Calculated properties

ωB97M-V//ωB97X-D3(BJ) gives gaseous MgBr(NH2) (name: amidobromomagnesium) a N 2p character of the orbital vacated on vertical ionization of 98 % and a root-mean-square radius of the orbital emptied on vertical ionisation of 1.2 Å.

ωB97M-V//ωB97X-D3(BJ) gives gaseous GaMe2(NSi2H6) (name: (disilylamido)dimethylgallium) a N 2p character of the orbital vacated on vertical ionization of 67 %, a H 1s character of the orbital vacated on vertical ionization of 26 % and a root-mean-square radius of the orbital emptied on vertical ionisation of 1.8 Å.

ωB97M-V//ωB97X-D3(BJ) gives gaseous SbH(NHMe)2 (name: hydridobis(methylamido)antimony) a N 2p character of the orbital vacated on vertical ionization of 85 %, a H 1s character of the orbital vacated on vertical ionization of 11 % and a root-mean-square radius of the orbital emptied on vertical ionisation of 2.1 Å.

ωB97M-V//ωB97X-D3(BJ) predicts that gaseous TaF4(NH2) (name: amidotetrafluorotantalum) has a N 2p character of the orbital vacated on vertical ionization of 84 %, a Ta 5d character of the orbital vacated on vertical ionization of 8 %, a F 2p character of the orbital vacated on vertical ionization of 6 % and a root-mean-square radius of the orbital emptied on vertical ionisation of 1.3 Å.

ωB97M-V//ωB97X-D3(BJ) predicts that gaseous TiCl2(NMe2)2 (name: dichlorobis(dimethylamido)titanium) has a N 2p character of the orbital vacated on vertical ionization of 60 %, a H 1s character of the orbital vacated on vertical ionization of 15 %, a Ti 3d character of the orbital vacated on vertical ionization of 11 %, a Cl 3p character of the orbital vacated on vertical ionization of 9 % and a root-mean-square radius of the orbital emptied on vertical ionisation of 1.7 Å.

ωB97M-V//ωB97X-D3(BJ) predicts that gaseous Sc(NH2)3 (name: triamidoscandium) has a N 2p character of the orbital vacated on vertical ionization of 98 % and a root-mean-square radius of the orbital emptied on vertical ionisation of 2.2 Å.

ωB97M-V//ωB97X-D3(BJ) predicts that gaseous InF(NH2)2 (name: diamidofluoroindium) has a N 2p character of the orbital vacated on vertical ionization of 92 % and a root-mean-square radius of the orbital emptied on vertical ionisation of 1.5 Å.

ωB97M-V//ωB97X-D3(BJ) predicts that gaseous BF2(NH2) (name: aminodifluoroborane) has a N 2p character of the orbital vacated on vertical ionization of 85 %, a F 2p character of the orbital vacated on vertical ionization of 9 %, a B 2p character of the orbital vacated on vertical ionization of 5 % and a root-mean-square radius of the orbital emptied on vertical ionisation of 1.2 Å.

ωB97M-V//ωB97X-D3(BJ) gives gaseous Mo(NtBu)2(NMe2)2 (name: bis(tert-butylimido)bis(dimethylamido)molybdenum) a N 2p character of the orbital vacated on vertical ionization of 81 %, a H 1s character of the orbital vacated on vertical ionization of 15 % and a root-mean-square radius of the orbital emptied on vertical ionisation of 2.4 Å.

ωB97M-V//ωB97X-D3(BJ) gives gaseous Hf(NHMe)4 (name: tetrakis(methylamido)hafnium) a N 2p character of the orbital vacated on vertical ionization of 80 %, a H 1s character of the orbital vacated on vertical ionization of 10 %, a Hf 5d character of the orbital vacated on vertical ionization of 6 % and a root-mean-square radius of the orbital emptied on vertical ionisation of 1.9 Å.

ωB97M-V//ωB97X-D3(BJ) gives gaseous WF6(NHMe2) (name: (dimethylamine)hexafluorotungsten) a N 2p character of the orbital vacated on vertical ionization of 48 %, a H 1s character of the orbital vacated on vertical ionization of 16 %, a F 2p character of the orbital vacated on vertical ionization of 14 %, a C 2p character of the orbital vacated on vertical ionization of 10 %, a W 5d character of the orbital vacated on vertical ionization of 5 % and a root-mean-square radius of the orbital emptied on vertical ionisation of 1.8 Å.

ωB97M-V//ωB97X-D3(BJ) predicts that gaseous GeCl3(dmp) (name: trichloro(3-dimethylaminopropyl)germane) has a N 2p character of the orbital vacated on vertical ionization of 63 %, a H 1s character of the orbital vacated on vertical ionization of 19 %, a C 2p character of the orbital vacated on vertical ionization of 8 %, a N 2s character of the orbital vacated on vertical ionization of 4 %, a Cl 3p character of the orbital vacated on vertical ionization of 4 % and a root-mean-square radius of the orbital emptied on vertical ionisation of 1.7 Å.

ωB97M-V//ωB97X-D3(BJ) gives gaseous SiH3(hmds) (name: (bis(trimethylsilyl)amino)silane) a N 2p character of the orbital vacated on vertical ionization of 59 %, a C 2p character of the orbital vacated on vertical ionization of 23 %, a H 1s character of the orbital vacated on vertical ionization of 11 % and a root-mean-square radius of the orbital emptied on vertical ionisation of 2.1 Å.

ωB97M-V//ωB97X-D3(BJ) gives gaseous TiF2(NMe2)2 (name: bis(dimethylamido)difluorotitanium) a N 2p character of the orbital vacated on vertical ionization of 65 %, a H 1s character of the orbital vacated on vertical ionization of 16 %, a Ti 3d character of the orbital vacated on vertical ionization of 10 % and a root-mean-square radius of the orbital emptied on vertical ionisation of 1.5 Å.

ωB97M-V//ωB97X-D3(BJ) predicts that gaseous SbCl2(NHMe) (name: dichloro(methylamido)antimony) has a N 2p character of the orbital vacated on vertical ionization of 73 %, a H 1s character of the orbital vacated on vertical ionization of 10 %, a Cl 3p character of the orbital vacated on vertical ionization of 7 % and a root-mean-square radius of the orbital emptied on vertical ionisation of 1.6 Å.

ωB97M-V//ωB97X-D3(BJ) predicts that gaseous GeF4(NHMe2) (name: (dimethylamine)tetrafluorogermanium) has a N 2p character of the orbital vacated on vertical ionization of 47 %, a F 2p character of the orbital vacated on vertical ionization of 21 %, a H 1s character of the orbital vacated on vertical ionization of 16 %, a C 2p character of the orbital vacated on vertical ionization of 10 % and a root-mean-square radius of the orbital emptied on vertical ionisation of 1.8 Å.